DFT results

Task: estimate the DFT-PBE result for WAsBr (P-6m2, #187).
Answer: mean density of states in a window of roughly ±0.2 eV centred on E<sub>F</sub> 0.749 states/eV per atom

Task: estimate the DFT-PBEsol result for TaCd3 (Pm-3m) (+0.5% biaxial strain in the (001) plane).
Answer: mean density of states in a window of roughly ±0.2 eV centred on E<sub>F</sub> 0.353 states/eV per atom, average Fermi velocity 5.427 10⁵ m/s, E(ε) − E(0) 0.398 meV/atom and mean biaxial stress (tension positive) 0.801 GPa

Task: estimate the WC result for PdAg<sub>2</sub>ZnAl<sub>4</sub> (Amm2, #38) (+1.6% biaxial strain parallel to (010)).
Answer: mean density of states in a window of roughly ±0.2 eV centred on E<sub>F</sub> 0.272 states/eV per atom and mean biaxial stress (tension positive) 2.361 GPa

Task: estimate the WC result for MnSnH<sub>3</sub> (Cmcm, #63).
Answer: mean density of states in a window of roughly ±0.2 eV centred on E<sub>F</sub> 0.249 states/eV per atom

Q: What does DFT-PBE give for tetrataenite (NiFe) (at 6 GPa)?
A: The mean density of states in a window of roughly ±0.2 eV centred on E<sub>F</sub> is 0.623 states/eV per atom, the average Fermi velocity is 4.615 10⁵ m/s, the spin polarisation in the vicinity of the Fermi level is -36.94 % and the largest local magnetic moment (spin contribution) is 2.599 μB.
Measurements on Fe0.5Ni0.5 (alloy, Fm-3m) at ambient pressure find an ordered moment of 2.6 μB (for Fe, neutron diffraction and magnetometry).

Q: What does WC give for a sheet of HfWS2Se2 (on the lattice of HfZrS2Se2)?
A: The mean density of states in a window of roughly ±0.2 eV centred on E<sub>F</sub> is 0.731 states/eV per atom.

Q: What does DFT-r2SCAN give for InGaNAs (R3m, #160) (+1.2% biaxial strain parallel to (0001))?
A: The mean density of states in a window of roughly ±0.2 eV centred on E<sub>F</sub> is 0.197 states/eV per atom, the E(ε) − E(0) is 2.150 meV/atom and the mean biaxial stress (tension positive) is 1.532 GPa.

Q: What does DFT (LDA) give for Pt4GeSi (P-6m2) (at 6 GPa)?
A: The mean density of states in a window of roughly ±0.2 eV centred on E<sub>F</sub> is 0.470 states/eV per atom.

Task: estimate the vdW-DF-C09 result for LuCuSn (P63mc) (+1.6% biaxial strain in the (10-10) plane, other dimensions held).
Answer: mean density of states in a window of roughly ±0.2 eV centred on E<sub>F</sub> 0.155 states/eV per atom, E(ε) − E(0) 6.482 meV/atom and mean biaxial stress (tension positive) 3.163 GPa

Q: What does DFT-PBEsol give for ordered NiSi<sub>0.25</sub>Ge<sub>0.75</sub> (Pm, #6) (-1% uniaxial strain parallel to [001])?
A: The mean density of states in a window of roughly ±0.2 eV centred on E<sub>F</sub> is 0.279 states/eV per atom, the E(ε) − E(0) is 0.557 meV/atom and the uniaxial stress σ (positive in tension) is -1.213 GPa.

Q: What does DFT-PBEsol give for Ni2CoSn (Fm-3m)?
A: The mean density of states in a window of roughly ±0.2 eV centred on E<sub>F</sub> is 1.447 states/eV per atom, the average Fermi velocity is 2.004 10⁵ m/s, the spin polarisation in the vicinity of the Fermi level is -62.15 % and the largest local magnetic moment (spin contribution) is 1.338 μB.

Q: What does DFT (LDA) give for MnFePdNi (P4mm) (+1.12% shear strain between [100] and [001])?
A: The mean density of states in a window of roughly ±0.2 eV centred on E<sub>F</sub> is 0.820 states/eV per atom, the average Fermi velocity is 3.171 10⁵ m/s, the spin polarisation in the vicinity of the Fermi level is -46.11 % and the largest local magnetic moment (spin contribution) is 3.443 μB.

Q: What does DFT-PBEsol give for a nanosheet of MoReTe<sub>4</sub>?
A: The mean density of states in a window of roughly ±0.2 eV centred on E<sub>F</sub> is 0.365 states/eV per atom.

Q: What does DFT-PBE give for Co$_{3}$Ir$_{3}$MoTi (P$\bar{4}$m2) ((001) in-plane biaxial strain of +2%)?
A: The mean density of states in a window of roughly ±0.2 eV centred on E<sub>F</sub> is 0.767 states/eV per atom, the E(ε) − E(0) is 13.85 meV/atom and the mean biaxial stress (tension positive) is 8.134 GPa.

Q: What does LDA (VWN) give for SrPdCdCu (F-43m, #216)?
A: The mean density of states in a window of roughly ±0.2 eV centred on E<sub>F</sub> is 0.378 states/eV per atom and the average Fermi velocity is 8.460 10⁵ m/s.

Task: estimate the DFT (LDA) result for NiAuCu<sub>2</sub>Sn<sub>4</sub> (P3m1, #156).
Answer: mean density of states in a window of roughly ±0.2 eV centred on E<sub>F</sub> 0.349 states/eV per atom